Calculated properties

With optB86b-vdW, we obtain for a neutral Mg-on-Rh antisite (site 1 of 2) in MgRh2Ni [I-4m2] (32-atom cell, from the pure elements) (remark: doubtful: it includes the strain energy of another functional's geometry) a defect formation enthalpy ΔH_f of -0.28 eV. With vdW-DF2, we obtain for a neutral V_Ge center (site 1 of 6) in Ge₁₁Sn [P-4m2] (Ge-rich case, periodic cell with 24 atoms) (remark: doubtful: it includes the strain energy of another functional's geometry) a defect formation enthalpy ΔH_f of 1.27 eV. With PET-OMAD-S (machine-learned potential), we obtain for a neutral S vacancy (site 7 of 7) in Nb2Mo2S7Se [P3m1] (36-atom cell, from the pure elements) (remark: doubtful: it includes the strain energy of another functional's geometry) a defect formation enthalpy ΔH_f of 2.75 eV. Calculations on a neutral V_N center (site 2 of 7) in InN₇Sc₄Y₂ [Imm2] (28-atom host supercell, chemical potentials taken from the elemental phases) with DFT-PBEsol yield a defect formation enthalpy ΔH_f of 2.18 eV.